Computed values

Compound & Space group & Case & Theory & Remark & Substitution energy E$_{sub}$ [eV] \\
\hline
lanthanum iridium selenide LaIr$_{4}$Se$_{8}$ & R$\bar{3}$m & $\mathrm{Cl_{Se}}$ (site 1 of 2), 1 of 16 replaced & vdW-DF2 & doubtful: it includes the strain energy of another functional's geometry & -1.19 \\